DFT results

| crystal | symmetry | method | remark | energy of mixing from BP and AlP in the F-43m structure [meV/atom] |
|---|---|---|---|---|
| Al3BP4 | P-43m | SCAN | doubtful: it includes the strain energy of another functional's geometry | 174.4 |